Compound & Space group & Method & Formation enthalpy [eV per atom] \\
\hline
HfCuGa & P$\bar{6}$2m, hexagonal & HSE06 & -0.41 \\